Simulation summary

[r²SCAN+rVV10] F-covered cubic TaN(100) at a coverage of 2.6 F atoms/nm², starting from the clean surface, lateral cell area of 0.77 nm² (remark: the starting surface has a lower form): work function (WF) = 4.39 eV, ΔΦ relative to the unmodified surface = 1.27 eV
[rev-vdW-DF2] atomic N overlayer on the Co-Si co-terminated (110) face of CoSi2, simulation cell of 1.21 nm² in the surface plane (remark: lies above a mixture of thinner and denser layers in rev-vdW-DF2): Φ at 2.5 adsorbates per nm² = 5.13 eV, layer-averaged Bader charge of the adsorbates at a surface density of 2.5 nm⁻² = -1.94 e
[r2SCAN meta-GGA] orthorhombic NiSi [Pnma, #62], substrate-free layer, 1.84 nm thick, parallel to the (010) plane, 11 monolayers (remark: this method missed its lab check on elements' work functions): WF = 4.86 eV
[r²SCAN+rVV10] pseudomorphic Ag overlayer on Au(100), 3 ML thick: workfunction = 4.27 eV, nearest-neighbor distance from the first layer to substrate Au = 2.89 angstrom, mean Bader charge per first-layer atom = 0.12 e, magnitude of the topmost atomic layer's Hirshfeld magnetic moment per atom (spin only) = 0.00 μB, d-band center of the topmost atomic layer (E_F = 0) = -4.33 eV